Simulation summary

[rev-vdW-DF2] Ca4SnP in P4/mmm, neutral Ca-on-Sn antisite, 24-atom cell: density of states within about 0.4 eV of the Fermi energy = 0.603 states/eV per atom
[r²SCAN] Ta2CrB6 in P6/mmm, neutral Cr vacancy, 36-atom cell: density of states within about 0.4 eV of the Fermi energy = 0.213 states/eV per atom, degree of spin polarisation around EF = 2.93 %
[LAK] In₃GeO₆ in Cmc2₁, orthorhombic, neutral antisite germanium on the indium sublattice (5-fold site), 40-atom cell: density of states within about 0.4 eV of the Fermi energy = 0.081 states/eV per atom
[mBEEF] ScRuGa₅ in P4/mmm, tetragonal, neutral oxygen interstitial, 28-atom cell: density of states within about 0.4 eV of the Fermi energy = 0.347 states/eV per atom
[HSE06] AgZnGa in I4mm, In substituting for Zn, 1 in 9: density of states within about 0.4 eV of the Fermi energy = 0.218 states/eV per atom
[PBEsol] AuAg2 in I41/amd, neutral Ag-on-Au antisite, 24-atom cell (remark: doubtful: it relaxed to a cell whose proportions differ from the given one's by over 8%): density of states within about 0.4 eV of the Fermi energy = 0.300 states/eV per atom
[HSE06] W₅MoAl₂ in P4̄m2, tetragonal: density of states within about 0.4 eV of the Fermi energy = 0.331 states/eV per atom, shear modulus (VRH average) = 156.2 GPa, polycrystalline Young's modulus (Hill) = 393.0 GPa, C11 = 548.8 GPa, C12 = 127.7 GPa, C13 = 138.7 GPa
[vdW-DF3-opt2] Pd₃In in Fmmm, orthorhombic: density of states within about 0.4 eV of the Fermi energy = 0.569 states/eV per atom
[PBEsol] La₂Cu₉Mn₃P₇ in P6̄, hexagonal (remark: not the ground state): density of states within about 0.4 eV of the Fermi energy = 0.429 states/eV per atom, degree of spin polarisation around EF = -8.40 %, largest on-site spin moment = 3.062 μ_B
[HSE06] Hf2ZrW3C6 in C2/m, neutral Zr-on-Hf antisite, 24-atom cell: density of states within about 0.4 eV of the Fermi energy = 0.226 states/eV per atom
[r²SCAN] WSi₅C₆ in P2, monoclinic: density of states within about 0.4 eV of the Fermi energy = 0.380 states/eV per atom
[BEEF-vdW] RuBiO₄ in P2₁/c, monoclinic: density of states within about 0.4 eV of the Fermi energy = 0.613 states/eV per atom
[optB88-vdW] TaWGeSi₃ in P4mm, tetragonal, neutral missing silicon atom (next to 1 Ge, 4 Si, 1 Ta and 4 W), 24-atom cell: density of states within about 0.4 eV of the Fermi energy = 0.369 states/eV per atom
[OFR2] ScPd9Ag2 in P4/mmm, neutral Ag vacancy, 24-atom cell: density of states within about 0.4 eV of the Fermi energy = 0.893 states/eV per atom
[BEEF-vdW] anti-ThCr2Si2-type La₂BiO₂: density of states within about 0.4 eV of the Fermi energy = 0.180 states/eV per atom
[r2SCAN+rVV10] tetragonal Fe2B in I4/mcm, Sb substituting for Fe, 1 in 16: density of states within about 0.4 eV of the Fermi energy = 0.498 states/eV per atom, degree of spin polarisation around EF = -42.87 %, M_tot per cell = 32.78 μ_B, largest on-site spin moment = 2.559 μ_B
[HSE06] Ir₅Ge₇ in I4mm, tetragonal: density of states within about 0.4 eV of the Fermi energy = 0.325 states/eV per atom
[PBEsol] Sr₈BiSb₅ in I4̄, tetragonal, neutral missing antimony atom (site 2 of 2), 28-atom cell: density of states within about 0.4 eV of the Fermi energy = 0.436 states/eV per atom
[HSE06] NbMo₅PtAg in Pmm2, orthorhombic: density of states within about 0.4 eV of the Fermi energy = 0.796 states/eV per atom
[r²SCAN] La₃Ni₈Au in Cm, monoclinic: density of states within about 0.4 eV of the Fermi energy = 0.616 states/eV per atom
[SOGGA] Pt₂Ge in Pnma, orthorhombic: density of states within about 0.4 eV of the Fermi energy = 0.246 states/eV per atom
[r²SCAN] Ir₁₅SbSi₂₀ in Cm, monoclinic: density of states within about 0.4 eV of the Fermi energy = 0.184 states/eV per atom
[r²SCAN] Mg2NiCu3 in R-3m, neutral Cu vacancy, 24-atom cell: density of states within about 0.4 eV of the Fermi energy = 0.411 states/eV per atom
[r2SCAN+rVV10] Cu₂InSeS₂ in Cc, monoclinic, antimony at the selenium position, 1 in 6: density of states within about 0.4 eV of the Fermi energy = 0.435 states/eV per atom